1. Ba2Sr2O3 (Cmm2, No. 35): AM05 (remark: doubtful) mean electron effective mass 0.31 m_e
2. Ba3CaSe4 (Cmmm): HSE (remark: doubtful) mean electron effective mass 0.41 m_e
3. LuScO3 (P63/mmc, No. 194): r²SCAN mean electron effective mass 0.88 m_e
4. Sn2PtS6 (C2/m), sheet, 1 layer: rev-vdW-DF2 mean electron effective mass 0.78 m_e
5. ordered MgSe0.25Te0.75 (Amm2, No. 38): r²SCAN mean electron effective mass 0.24 m_e
6. ordered Mg0.4Cd0.6S0.6Te0.4 (R3m, No. 160): r²SCAN mean electron effective mass 0.19 m_e
7. RbMgSb (P4/nmm, No. 129): LDA mean electron effective mass 0.27 m_e
8. Ca2ScAgTe4 (P2/m, No. 10): r²SCAN (remark: doubtful) mean electron effective mass 0.48 m_e
9. AgBSe2 (I-42d): r2SCAN+D3(BJ)-ATM mean electron effective mass 0.36 m_e
10. Bi2LaAlO6 (R3, No. 146): r²SCAN mean electron effective mass 0.79 m_e
11. ordered MgSn0.5Si0.5As2 (I-4, No. 82): GGA-PBEsol mean electron effective mass 0.09 m_e
12. FrAuI2Cl (I4/mmm): r²SCAN mean electron effective mass 0.20 m_e
13. ZrRhAs (F-43m, No. 216): r²SCAN mean electron effective mass 0.37 m_e
14. K2HfH6 (P-62m, No. 189): LDA mean electron effective mass 1.12 m_e
15. Bi3Sb3S2Te7 (P1): r2SCAN+D4 mean electron effective mass 0.23 m_e
16. CaPS3 (C2/m, No. 12): r2SCAN+D3(BJ) (remark: doubtful) mean electron effective mass 0.74 m_e
17. ordered Mg0.25Cd0.25Zn0.25Hg0.25S (I-4, No. 82): HSE mean electron effective mass 0.19 m_e
18. Ag3TaSSe3 (R3m, No. 160): BEEF-vdW mean electron effective mass 0.45 m_e
19. Mo2S2SeTe (Cm): r2SCAN+D3(BJ) mean electron effective mass 0.62 m_e
20. gamma-PdCl2, 2D form, 2-layer slab: HSE mean electron effective mass 0.84 m_e
21. Tl2ZrBr6 (C2/m): LAK mean electron effective mass 1.66 m_e
22. AsS2 (C2, No. 5), 2D form, 3-layer slab: rVV10 mean electron effective mass 0.61 m_e
23. Cd2TaNbO7 (Cm): GGA-PBEsol mean electron effective mass 0.71 m_e
24. CoI3 (R-3): rVV10 (remark: doubtful) mean electron effective mass 1.71 m_e
25. Hf2ZrSn2S10 (Cm, No. 8), 2D form, layer number N = 1: r2SCAN+rVV10 mean electron effective mass 0.61 m_e
26. Bi2S2Te (R-3m): r2SCAN+rVV10 mean electron effective mass 0.18 m_e
27. Ca3MgS2O2 (Cmmm, No. 65): r²SCAN mean electron effective mass 0.45 m_e
28. ordered Hg0.5Zn0.5Se (Pna21, No. 33): r²SCAN mean electron effective mass 0.05 m_e
29. NaBeP (P-6m2): mTASK (remark: doubtful) mean electron effective mass 0.74 m_e
30. LiAgHgBr4 (I-4, No. 82): SCAN+rVV10 mean electron effective mass 0.33 m_e
31. zinc-blende BeSe: TASK mean electron effective mass 0.34 m_e
32. ordered Hg2NI0.5Cl0.5 (P63/mmc, No. 194): GGA-PBEsol mean electron effective mass 0.27 m_e